First-principles data

Ta₈Au (space group I4/mmm)
functional: r²SCAN
Ta–Ta nearest-neighbor distance: 2.82 Å
nearest-neighbour Ta–Au distance: 2.88 Å